formula, symmetry, case, functional, remark, specific surface energy [J/m^2]
TiAu2Cu, P4/mmm, "(110) surface, 8.4 Å film", hybrid DFT (HSE06), doubtful: it includes the strain energy of another functional's geometry, 1.3
CaPb2Te3, Immm, "(010) surface, 6.4 Å film", SevenNet-0 (machine-learned potential), -, 0.1
Hf₄FeSi, P4/mcc, "(101) facet, 4.1 Å film", r2SCAN+rVV10, -, 2.3
MnRh₂Al₃, P4/mmm, "(110) facet, 8.3 Å film", hybrid DFT (HSE06), doubtful: it includes the strain energy of another functional's geometry, 1.7
ZrTaC₂, Pmmn, "(010) facet, 4.6 Å film", r2SCAN+rVV10, doubtful: it includes the strain energy of another functional's geometry, 2.1
TlIn₄I₅, Immm, "(100) facet, 4.8 Å film", MACE-MPA-0 (machine-learned potential), -, 0.1
In₂AlAs₃, P3̄m1, "(101̄0) facet, 10.2 Å film", hybrid DFT (HSE06), doubtful: it includes the strain energy of another functional's geometry, 0.5
La₂YNi, Pnma, "(100) facet, 10.4 Å film", hybrid DFT (HSE06), doubtful: it includes the strain energy of another functional's geometry, 1.0
CsK4H5, C2/m, "(010) surface, 8.1 Å film", HSEsol, doubtful: it includes the strain energy of another functional's geometry, 0.3
Ca₂MgIn₆, P3̄m1, "(101̄0) facet, 11.1 Å film", PET-OMat-S (machine-learned potential), -, 0.4
Ni₂AgAl₃, P4/mmm, "(110) facet, 8.1 Å film", hybrid DFT (HSE06), doubtful: it includes the strain energy of another functional's geometry, 1.5
Ta₂Mo, C2/m, "(100) facet, 4.0 Å film", EAM (force field), -, 2.5